DFT results

According to r²SCAN+SOC, rhombohedral As3Ba2Cu3Sr (R32) (R32 order with 42% unlike pairs) has a volume of 24.2 Å³ per atom.
At the HSEsol level, orthorhombic ordered TaPdGe0.5Si0.5 (Pmc21) shows a volume of 14.9 Å³ per atom.